Within PBEsol ΔSCF on r2SCAN+rVV10 geometries, an S atom (bonded to H and C, and to 2 Mo of the surface) of intact adsorbed BuSH on bare Mo(110) (coverage 0.89 per nm²) (remark: not checked against measurements; at best metastable, as a reacted form is lower) is found to have a core-level S 2p3/2 binding-energy shift (relative to S bonded to H and C in gaseous BuSH, after adding the adsorbate-free surface's work function) of -0.36 eV.